Calculated properties

Within r2SCAN+rVV10, one Ru atom coadsorbed with 0.25 monolayer of N on Pt(111) (remark: not checked against measurements; the adatom is metastable, as it's lower once it enters or rearranges the surface; it may sink or react before it hops; the added element's arrangement is assumed) is found to have an adatom migration barrier for hopping in the most favorable direction of 0.728 eV.
an individual Ni adatom on the (2×1) reconstruction of Si(100) with all dimer atoms singly Cl-terminated was studied in r2SCAN+rVV10 (remark: this method missed its lab check on barriers; the adatom is metastable, as it's lower once it enters or rearranges the surface; it may sink or react before it hops; it lies within the top layers, so is no ordinary adatom; the saddle lies beneath the surface), where its adatom migration barrier for hopping in the most favorable direction equals 0.772 eV.